According to PBEsol on HSE06 geometries, a vanadium substitutional on Si neighboring a H interstitial in 4H-silicon carbide (4H polytype, charge 0, spin 1, on the quasi-cubic site of Si, about Cs symmetry, nucleus: C with 3 Si at 1.84 to 1.85 Å and 1 V at 2.00 Å, 2.0 Å from the atom with the most spin) has an isotropic ¹³C hyperfine coupling a of -9.02 MHz, an axial ¹³C hyperfine coupling b (A∥ = a + 2b) of 1.56 MHz and a net spin on the atom (in its Voronoi cell) of 0.013 electrons.
According to PBEsol on HSE06 geometries, a B–N defect pair (BC–NC) in cubic diamond (carbon) (charge -1, spin 1/2, about Cs symmetry, nucleus: C with 4 C at 1.53 to 1.55 Å, 2.36 Å from the atom with the most spin) has an isotropic ¹³C hyperfine coupling a of 31.1 MHz, an axial ¹³C hyperfine coupling b (A∥ = a + 2b) of 1.92 MHz and a net spin on the atom (in its Voronoi cell) of 0.024 electrons.